Computed values

r2SCAN+rVV10//rev-vdW-DF2 run on the reaction HCOOH* → HCOO* + H* on Ru(0001) precovered with 1.3 hfac per nm², 1.59 nm² cell, hfac: hexafluoroacetylacetonate (remark: the same calculation in rev-vdW-DF2 missed its lab check on clean surfaces' barriers; the clean surface's cell may differ in width) finished: transition-state energy relative to that on the clean surface, both referenced to the gas phase = -0.08 eV
optB88-vdW//rev-vdW-DF2 run on H transfer from adsorbed (CH3)3CNH2 to the surface, leaving adsorbed CH3C(CH2)(CH3)NH2, on Rh(111) already bearing 1.9 MeCp ligands per square nanometer, 1.57 nm² of surface per periodic cell (remark: the same calculation in rev-vdW-DF2 missed its lab check on clean surfaces' barriers; the clean surface's cell may differ in width) finished: transition-state energy relative to that on the clean surface, both referenced to the gas phase = 0.33 eV
optB88-vdW//rev-vdW-DF2 run on dissociation of adsorbed (CH3)2NNH2 into adsorbed CH3N(CH2)NH2 and H on Mo(110) with 2.3 preadsorbed Cp ligands per nm², 1.75 nm² of surface per periodic cell (remark: the same calculation in rev-vdW-DF2 missed its lab check on clean surfaces' barriers; the clean surface's cell may differ in width) finished: transition-state energy relative to that on the clean surface, both referenced to the gas phase = 0.56 eV
r2SCAN+rVV10//rev-vdW-DF2 run on reaction Ir(cod)(Cp)* → Ir(Cp)* + cod* on Ir(111) precovered with 7.4 O per nm², 1.61 nm² cell, cod: 1,5-cyclooctadiene (remark: the same calculation in rev-vdW-DF2 missed its lab check on clean surfaces' barriers; DFT didn't follow the whole path; the clean surface's value is doubtful) finished: transition-state energy relative to that on the clean surface, both referenced to the gas phase = -0.44 eV